{"compound": "hexagonal GaN", "system": "defect pair of magnesium on the gallium site and iron on the gallium site, charge -1, spin 5/2, about Cs symmetry, nucleus: Ga with 4 N at 1.91 to 1.96 Å, 3.16 Å from the atom with the most spin, mean of 2 alike", "method": "DD-PBE0 on HSE06 geometries", "⁶⁹Ga quadrupolar coupling constant CQ [MHz]": -9.48, "N↑ − N↓ in the atom's Voronoi cell [electrons]": 0.014}
{"compound": "monoclinic Ga2O3", "system": "defect pair of sulfur on the oxygen site and carbon on the oxygen site, charge +1, spin 1/2, on the O site with 3 Ga at a mean 1.91 Å and the O site with 3 Ga at a mean 1.91 Å, about C1 symmetry, nucleus: Ga with 5 O at 1.92 to 2.02 Å, 2.64 Å from the atom with the most spin", "method": "HSE06", "remark": "this charge is never the stable one", "⁶⁹Ga quadrupolar coupling constant CQ [MHz]": 32.8, "quadrupolar asymmetry parameter ηQ": 0.28, "N↑ − N↓ in the atom's Voronoi cell [electrons]": 0.028, "net s-electron spin within the atom's projector augmented-wave sphere [electrons]": 0.002, "net p-electron spin within the atom's projector augmented-wave sphere [electrons]": 0.007, "atomic d spin population ρd (PAW sphere) [electrons]": 0.005}